Crystal & Case & Theory & Remark & Result \\
\hline
unsupported 2-cation-layer ZrO$_{2}$ (110) slab cleaved from the tetragonal P42/nmc phase & Miller indices refer to a 3.6 × 3.6 × 5.2 Å cell, 2 O per 26 Å² cell on each surface replaced by 2 F each & LDA on r2SCAN+rVV10 geometries & not checked against measurements; the film left that phase as it relaxed, and what it became depends on the search & excess energy normalised to surface area, averaged over both sides, taking the crystal and free HF and H$_{2}$O at 0 K as zero -1.517 J m⁻²; energy with respect to the bulk monoclinic (P21/c) phase and isolated HF and H$_{2}$O molecules at 0 K -1197.9 meV per cation; absolute value of the vacuum-level discontinuity across the film 0.00 eV \\
the reaction Al(C2H5)F2* → AlF2* + C2H5* on Al-terminated γ-TiAl(110) & - & optB88-vdW//rev-vdW-DF2 & this method puts whole depositions too far uphill & ΔE$_{rxn}$ (species adsorbed separately) 0.56 eV \\
amorphous InGaZnO4 of low density (5.53 g/cm³) & In atom (bonded to 5 O and 1 H; to 6 O without the defect; 1.96 Å from the defect) at an O vacancy holding one H (charge +1; as H on metal; the missing O was bonded to 2 In and 1 Zn; nearest metals In at 2.1 Å, In at 2.1 Å, Zn at 2.7 Å, Zn at 3.6 Å and Zn at 3.6 Å) & r²SCAN & such values missed their lab check, which had only other elements; a learned potential made the glass & ¹¹⁵In NMR quadrupolar coupling parameter C_Q -116 MHz; electric-field-gradient (EFG) asymmetry η 0.62 \\
gaseous tetramethoxysilane (Si(OMe)4) & O atom (bonded to C and Si; one of 4 alike), in the isolated-molecule limit & HSE06 ΔSCF on r2SCAN+rVV10 geometries & - & O 1s binding energy (referenced to the vacuum level, calibrated to one measured line) 537.98 eV; XPS chemical shift of O 1s vs. O bonded to 2 H in H$_{2}$O(g) -1.92 eV \\
one N2 molecule on free-standing monolayer h-BN with a ten-atom hole (two fused rings) whose 8 rim atoms each carry one H & the relaxed defect's two sides differ, and one is called the upper & RPBE-D3(0) on r2SCAN+rVV10 geometries & r2SCAN+rVV10 missed its lab check on the few such cases measured; partly strain, at r2SCAN+rVV10's lattice constant; only a gas that has settled in a well meets a barrier & permeation transition-state energy relative to the gas phase -0.013 eV \\
pseudomorphic W on V(110) & - & PBEsol & the same calculation in r2SCAN+rVV10 missed its lab check on wetting & ΔE per atom for adding monolayer 1 from unstrained bulk metal (< 0 for wetting) 0.20 eV; layer 2 addition energy per atom, relative to the equilibrium bulk metal 0.35 eV; layer 3 addition energy per atom, relative to the equilibrium bulk metal 0.29 eV; change in surface energy on adding the first monolayer, relative to the bulk metal 0.52 J m⁻²; cohesive energy per atom of the first monolayer on the substrate, including film–substrate bonding, vs. free atoms (positive = bound) 8.94 eV; overlayer-to-subsurface energy difference per atom, E$_{sub}$ − E$_{surf}$, for the first ML capped by one substrate layer -0.06 eV \\
amorphous In-Ga-Zn-O (In:Ga:Zn = 1:3:2) & O atom (bonded to 2 Ga and 1 Zn; 3.62 Å from the defect) (the higher in coupling of 2 such) at interstitial H (charge -1; as a hydroxyl; nearest metals Ga at 2.4 Å, Zn at 2.6 Å, In at 2.9 Å, Zn at 3.0 Å and Zn at 3.0 Å) & HSE06 on r2SCAN geometries & such values missed their lab check; a learned potential made the glass; metals trap two of the electrons, and in HSE06 such forms are almost never as stable as charge +1; includes a lasting rearrangement of the glass & oxygen-17 quadrupolar coupling C_Q 6.06 MHz \\
pyridine adsorbed on Ru(0001), with a full layer of H in fcc hollows & undissociated, 0.99 molecules/nm² & r2SCAN+rVV10 & - & net charge of the adsorbed species by Bader partitioning 0.01 e; work function shift upon adsorption -0.23 eV \\